crystal; space group; functional; result
Na2SnTeO6; P21/c; r2SCAN; magnetic moment 0.00 μB/atom
Rb2SrHgSb2; Pmc21; r2SCAN+rVV10; volume 34.7 Å³/atom
CaGaSn; Pnma; r2SCAN; volume 24.9 Å³/atom
BaAlSi; P-6m2; isotropic Eliashberg theory in r2SCAN; superconducting temperature by isotropic Eliashberg theory in r2SCAN 4.2 K
Zr5GeSb3; P63/mcm; r2SCAN; "density 7.78 g/cm³; energy above competing phases -21 meV/atom; cohesive energy 5.33 eV/atom; states at Fermi level 0.49 per eV per atom"
Hf3Tc3GaGe2; P-62m; r2SCAN; "density 11.76 g/cm³; energy above competing phases 7 meV/atom; cohesive energy 6.07 eV/atom; states at Fermi level 0.43 per eV per atom"
lithium trisilicate; Aem2; r2SCAN+rVV10; "density 2.47 g/cm³; energy above competing phases 5 meV/atom; cohesive energy 6.04 eV/atom"
Zn2SeCl2; P-4m2; r2SCAN+rVV10; "holes' distance to the next band at their edge 0.00 eV; electrons' least distance to the next band, among the states near their edge 0.89 eV; holes' least distance to the next band, among the states near their edge 0.00 eV; distance from the electrons' edge to the other spin's 0.00 eV; distance from the holes' edge to the other spin's 0.00 eV; mean electron mass within the layers 0.25 mₑ"
ErSc3O6; Cc; PBEsol; volume 12.3 Å³/atom
Sr2PbWO6; P21/c; r2SCAN, averaged at 300 K; mean hole mass 0.69 mₑ
LiAuSe; Fddd; HSE06; "calculated least direct gap 2.48 eV; calculated band gap with spin-orbit coupling 2.13 eV"
V3BN; Cmcm; r2SCAN; resistivity at 300 K 31.2 μΩ cm